{"compound": "InRh2Si", "space_group": "P4/mmm", "method": "GGA-PBEsol", "C13 [GPa]": 129.9, "C33 [GPa]": 285.3, "C44 [GPa]": 40.36, "polarization-averaged intraband plasma energy [eV]": 5.152, "ab-plane unscreened plasma frequency [eV]": 4.754, "c-axis unscreened plasma energy [eV]": 5.866}
{"compound": "Ba2HgO3", "space_group": "R-3m, no. 166", "method": "GGA-PBEsol", "C13 [GPa]": 50.25, "C33 [GPa]": 135.1, "C44 [GPa]": 4.91, "Poisson's ratio (Hill)": 0.409, "longitudinal wave velocity of the polycrystalline aggregate [km/s]": 3.465, "isotropic aggregate VS [km/s]": 1.358}